Simulation summary

With DFT-r2SCAN, we obtain for CoCuAl [No. 216] a net magnetization of 0.4 μB per atom. With DFT-PBEsol, we obtain for the (010) surface of TiRuO4 [No. 65] (film thickness 6.6 Å) a net magnetization of 0.1 μB per atom. Calculations on a (010) film of FeCoB2 (about 8 Å thick (on the ordered crystal's own axes), with Mn for the outermost Fe) with DFT-PBEsol yield a net magnetization of 0.5 μB per atom. With PBE+U, we obtain for the (001) surface of rutile VO2 (film thickness 4.2 Å) a net magnetization of 0.3 μB per atom. Calculations on the (10-10) surface of L11 CoPt [R-3m] (3.8 Å film) with DFT-PBEsol yield a net magnetization of 1.2 μB per atom. With revTPSS, we obtain for Mn3Fe3SbP2 [No. 174] a net magnetization of 1.5 μB per atom. With DFT-HSE06, we obtain for the (11-20) surface of NiAs-type CrTe [P63/mmc] (10.1 Å film) a net magnetization of 2.0 μB per atom. Calculations on a (100)-oriented film of Li2VAlO4 (film thickness ~10 Å, plane indexed on the ordered lattice) with DFT-r2SCAN yield a net magnetization of 0.2 μB per atom. Calculations on Zr2SnMoTe8 [No. 10] with vdW-DF (remark: not the ground state) yield a net magnetization of 0.1 μB per atom. Calculations on the (0001) surface of corundum V2O3 [No. 167] (film thickness 9.5 Å) with DFT-PBEsol yield a net magnetization of 0.5 μB per atom. With DFT-PBEsol, we obtain for a two-dimensional crystal of CrCoS2Br2 a net magnetization of 0.5 μB per atom. Calculations on the (110) surface of MnFe2Si [Fm-3m] (7.8 Å film) with DFT-PBEsol (remark: doubtful) yield a net magnetization of 0.4 μB per atom. Calculations on the (110) surface of Mn2GaAl [Pmmm] (13.0 Å film) with DFT-r2SCAN yield a net magnetization of 1.5 μB per atom. As measured, VFe (Pm-3m) has a saturation moment per atom of 0.49 μB (CuZn type, 0 K, ordered state). With DFT-r2SCAN, we obtain for VFe [Pm-3m] (remark: doubtful) a net magnetization of 0.4 μB per atom. With vdW-DF-C09, we obtain for the (100) surface of MgMnGe [P4/nmm] (5.8 Å film) a net magnetization of 0.9 μB per atom. Calculations on the (10-10) surface of PdNi [No. 166] (film thickness 6.1 Å) with PW91 yield a net magnetization of 0.5 μB per atom. With DFT-PBE, we obtain for Ti3GaO6 [No. 146] a net magnetization of 0.1 μB per atom. With DFT-PBEsol, we obtain for a (100)-oriented film of Fe2Ni3 (slab thickness ca. 7 Å, Miller indices {211} referred to the underlying cubic lattice) a net magnetization of 1.5 μB per atom. With DFT-PBEsol, we obtain for a sheet of 1T-CrTe2 [P-3m1] (1 layer) a net magnetization of 0.8 μB per atom. When Fe (Im-3m) is measured, the saturation moment per atom is 2.22 μB (from saturation magnetisation). Calculations on bcc Fe [No. 229] with PW91 yield a net magnetization of 2.1 μB per atom. Calculations on Fe2CoPd [No. 63] with DFT-PBEsol yield a net magnetization of 1.8 μB per atom. Calculations on Li2ReCl6 [R-3] with PBE+D3(BJ) yield a net magnetization of 0.3 μB per atom. Calculations on the (110) surface of B2 CoFe (film thickness 9.9 Å) with DFT-PBEsol yield a net magnetization of 2.2 μB per atom. With DFT-PBEsol, we obtain for PtCo3 [No. 65] a net magnetization of 1.4 μB per atom. With WC, we obtain for the (110) surface of PtPdCo2 [Pmmm] (8.7 Å film) a net magnetization of 1.2 μB per atom. With DFT-PBEsol, we obtain for the (110) surface of FeCo2Pt [No. 47] (film thickness 6.3 Å) a net magnetization of 1.7 μB per atom. As measured, Co (Fm-3m) has a saturation moment per atom of 1.7 μB (fcc, approximate value). With DFT-PBE, we obtain for Co [No. 225] a net magnetization of 1.6 μB per atom. With LDA+U, we obtain for pyrochroite H2MnO2 [No. 164] (remark: not the ground state) a net magnetization of 1.0 μB per atom. Calculations on HFeSe2 [No. 58] with DFT (LDA) yield a net magnetization of 0.2 μB per atom. With DFT-PBE, we obtain for the (110) surface of CoNiCu [No. 107] (film thickness 5.3 Å) a net magnetization of 0.8 μB per atom. With DFT-PBEsol, we obtain for SrBaIrO4 [No. 107] (remark: doubtful) a net magnetization of 0.0 μB per atom. Calculations on the (110) surface of ScTaFeCo [No. 99] (film thickness 4.3 Å) with DFT-PBE yield a net magnetization of 0.2 μB per atom.